Calculated properties

crystal, space group, theory, result
Sr2Mg3GaSn4, P-4m2, r²SCAN, average interband ε₂ between 800 and 2500 nm 12
orthorhombic FeGa2O8Te, Cmmm, r2SCAN+U, ρλ along the worst axis 219 ×10⁻¹⁶ Ω m²
orthorhombic DyI2S2Sm, Pmm2, r2SCAN+rVV10, minimum Dy–S interatomic distance 2.73 Å; minimum Sm–S interatomic distance 2.75 Å; minimum Dy–I interatomic distance 3.03 Å; minimum Sm–I interatomic distance 3.08 Å
triclinic C13H9N5O2, P-1, r2SCAN+rVV10, "Pugh ratio (K/G) 2.44; vl 3.84 km s⁻¹; transverse wave speed cT 1.98 km s⁻¹; average sound velocity 2.21 km s⁻¹; Debye temperature TD 311 K; κph,min 0.97 W/mK"